crystal; theory; remark; result
gas-phase reaction Al(N(CH3)2)3 + HBr → Al(N(CH3)2)2Br + HN(CH3)2; PW6B95-D3(BJ)//ωB97X-D3(BJ); -; 298 K reaction enthalpy -81.6 kJ mol⁻¹
gas-phase oxidative addition NbHCp2 + Si2H6 → NbH(SiH3)2Cp2; PBE0-D3(BJ)//ωB97X-D3(BJ); the same calculation in ωB97M-V missed its lab check on transition metals' reaction enthalpies; 298 K reaction enthalpy -168.5 kJ mol⁻¹
gas-phase reaction AlH(CH3)2 + PH3 → AlH(CH3)(PH2) + CH4; PBE0-D3(BJ)//ωB97X-D3(BJ); -; 298 K reaction enthalpy -55.4 kJ mol⁻¹
gas-phase ligand exchange between ReF6 and SiH2Cl2 to form ReClF5 and SiH2ClF; ωB97M-V//ωB97X-D3(BJ); "not checked against measurements; strong spin-orbit coupling is left out"; "298 K reaction enthalpy -32.4 kJ mol⁻¹; Δ_rG(100 °C, 1 bar) -37.4 kJ mol⁻¹; Δ_rG(200 °C, 1 bar) -38.5 kJ mol⁻¹; Δ_rG(300 °C, 1 bar) -39.5 kJ mol⁻¹; Δ_rG(400 °C, 1 bar) -40.5 kJ mol⁻¹"
the gas-phase ligand exchange Mo(CH3)2F4 + Al(CH3)3 → Mo(CH3)3F3 + Al(CH3)2F; PW6B95-D3(BJ)//ωB97X-D3(BJ); not checked against measurements; 298 K reaction enthalpy -69.6 kJ mol⁻¹
the gas-phase protolysis RuClF(CO)3 + HF → RuF2(CO)3 + HCl; r²SCAN-D4//ωB97X-D3(BJ); the same calculation in ωB97M-V missed its lab check on transition metals' reaction enthalpies; 298 K reaction enthalpy 42.7 kJ mol⁻¹
the gas-phase silylation Zr(N(CH3)2)4 + SiH4 → Zr(N(CH3)2)3(SiH3) + HN(CH3)2; ωB97M-V//ωB97X-D3(BJ); not checked against measurements; "298 K reaction enthalpy 81.2 kJ mol⁻¹; Δ_rG(100 °C, 1 bar) 72.1 kJ mol⁻¹; Δ_rG(200 °C, 1 bar) 68.9 kJ mol⁻¹; Δ_rG(300 °C, 1 bar) 65.5 kJ mol⁻¹; Δ_rG(400 °C, 1 bar) 62.0 kJ mol⁻¹"
the gas-phase oxidative addition WCp2 + HF → WHCp2F; ωB97M-V//ωB97X-D3(BJ); "this method missed its lab check on transition metals' reaction enthalpies; strong spin-orbit coupling is left out"; "298 K reaction enthalpy -181.9 kJ mol⁻¹; Δ_rG(100 °C, 1 bar) -123.8 kJ mol⁻¹; Δ_rG(200 °C, 1 bar) -108.5 kJ mol⁻¹; Δ_rG(300 °C, 1 bar) -93.4 kJ mol⁻¹; Δ_rG(400 °C, 1 bar) -78.4 kJ mol⁻¹"